Simulation summary

Within r²SCAN+rVV10, LiF(100) [Fm3̄m] deposited on KBr(110) [Fm3̄m], coincidence cell 2 is found to have a work of separation of 0.239 J/m², a shortest distance across of 2.78 Å and an interface dipole of -0.0638 eV.